Crystal & Symmetry & Functional & Calculated minimum direct band gap [eV] \\
\hline
Ca$_{2}$MgCrO$_{6}$ & I4/m & M06-SX & 2.008 \\